{"formula": "In2AlP3", "sg": "P21", "case": "neutral In vacancy (site 1 of 2), 24-atom cell", "xc": "PBEsol", "remark": "doubtful: the moment doesn't fit the electron count, so bands are partly filled on this k-mesh", "computed largest eigenvalue gap in the neighborhood of the Fermi level [eV]": 1.073, "computed energy gap between occupied and unoccupied states [eV]": 0.000}